r²SCAN gives Mg-doped Σ13 (31$\bar{4}$0)[0001] symmetric tilt grain boundary in hcp Ru (most stable site, solute coverage of 1 atom per 0.83 nm²) a minimum Mg-Ru distance from the solute of 2.69 Å, a q$_{Bader}$ of the Mg solute of 1.61 e and a Voronoi atomic volume of segregated Mg of 16.6 Å³.